Computed values

Ba3CaIr2Ag2N2 in Fmmm by LAK (remark: doubtful: it includes the strain energy of another functional's geometry) => energy of mixing from Ba2IrAgN and Ca2IrAgN in the P4/mmm structure 49.14 meV/atom